Computed values

At the GW (G0W0@r2SCAN) level, ZnCd3SeTe3 in No. 25 shows a theoretical energy band gap of 1.54 eV. At the HSE06 level, γ-TiCu in No. 129 (-1.2% biaxial strain in the (100) plane) shows a theoretical energy band gap of 0.00 eV.